Computed values

Crystal  Space group  Functional  Remark  Result
YSrNO  #123  DFT-PBEsol  without LO-TO splitting  ω_max(Γ) 423 cm^-1
AuAgPt₂  #10  DFT-HSE06  -  calculated band-gap energy 0.00 eV
HfNa₂Li₂Te₄  #21  DFT-HSE06  without LO-TO splitting  ω_max(Γ) 468 cm^-1
HgCdPb₄S₄Se₂  #1  DFT-HSE06  -  calculated band-gap energy 1.26 eV